compound  space group  functional  result
BaCuSn2  Cmcm  r²SCAN  mean interband ε2 from 800 to 2500 nm 18
CaNiSi4O10  P2  HSE  sizes of the largest moments within atomic spheres (Ni) 1.69 μB
Zr6IrSn  Pm-3  r²SCAN  site moments (Zr) 0.04 μB
NaLiCaCl4  Imma  r2SCAN+rVV10  energy of formation -2.40 eV/atom
UNpIr6  P4/mmm  r²SCAN  electrons per atom (filled shells, U 6d) 3.4; band centre from the Fermi level (filled shells, U 6d) -4.32 eV; electrons per atom (filled shells, U 5f) 2.8; band centre from the Fermi level (filled shells, U 5f) -2.30 eV; electrons per atom (filled shells, Np 6d) 3.0; band centre from the Fermi level (filled shells, Np 6d) -3.87 eV
Y2NiCu  P21/m  r²SCAN  quadrupole coupling size (Cu) 26.2 MHz; highest NQR line (Cu) 13.3 MHz
SrTiTeO6  P-31c  r2SCAN with spin–orbit coupling  valence spin splitting 0.00 meV; valence spin splitting coefficient α 0.00 eV Å; conduction spin splitting 0.00 meV; conduction spin splitting coefficient α 0.00 eV Å
Tl3InBr4  I4/mmm  r2SCAN+rVV10 shifted to the HSE06 gap  refractive index at long wavelengths 2.27; electronic permittivity 5.15; refractive index at 589 nm 2.49; birefringence at long wavelengths 0.004; birefringence at 589 nm 0.009; onset of direct absorption at 1 per μm 2.06 eV